## fluorinated bixbyite In$_{2}$O$_{3}$(111), F areal density 3.4 × 10¹⁴ cm⁻², top In atom (originally bonded to 3 O and 3 F) carrying 3 NMe2 (the surface has 3 F fewer), periodic surface cell, 1.78 nm² in area
r2SCAN+rVV10 results
remark: a state may be metastable
In Bader charge: 1.79 e
overall QTAIM (Bader) charge of the ligands: -1.49 e
Δz(In), outward positive: 0.53 Å
shortest In–surface bond length: 2.23 Å
number of remaining In–surface bonds: 3